{"compound": "amorphous HfO2 with 6.7 OH per nm²", "system": "reaction O-H* + SiMe2(nOct)(NMe2) → O-SiMe2(nOct)* + HNMe2 (SiMe2(nOct)(NMe2) = (dimethylamino)dimethyl(octyl)silane), 2.39 nm² cell, gas at 10 Pa", "method": "transition-state theory on r²SCAN+rVV10", "remark": "this method missed its lab check on sticking probabilities; a lower path may exist; includes a rearrangement of the surface; one patch of a glass that a learned potential made", "lg(r_net / s⁻¹) per site, competing pathways excluded, T = 150 °C": -8.4, "lg(r_net / s⁻¹) per site, competing pathways excluded, T = 250 °C": -5.0, "lg(r_net / s⁻¹) per site, competing pathways excluded, T = 350 °C": -4.8, "lg(r_net / s⁻¹) per site, competing pathways excluded, T = 450 °C": -5.0}
{"compound": "clean TiN(100) surface", "system": "reaction [C4H9S]* + GaMe3 → Me* + [C4H9S]GaMe2 (GaMe3 = trimethylgallium) at a full inhibitor layer of butanethiol (bound by BuSH → C4H9S* + ½ H2; 5.6 per nm²), less one molecule per cell,, 1.78 nm² cell, gas at 10 Pa", "method": "transition-state theory on rev-vdW-DF2//r²SCAN+rVV10", "remark": "not checked against measurements; from a constrained structure, not a true saddle; in the adsorbed product the ligand only bridges to the surface; the products lie above the transition state; the reference layer relaxed to a lower form; the separated products may be too high; the top may be a constrained point on the way into the layer; with estimated vibrations", "lg(r_net / s⁻¹) per site, competing pathways excluded, T = 150 °C": -13.1, "lg(r_net / s⁻¹) per site, competing pathways excluded, T = 250 °C": -9.5, "lg(r_net / s⁻¹) per site, competing pathways excluded, T = 350 °C": -7.3}